Calculated properties

We ran r2SCAN+rVV10 on CuNa2RbSe2 (#139) and found that its computed band gap is 2.0 eV. We ran PBEsol on H6LiMnTi (#216) and found that its computed band gap is 1.4 eV.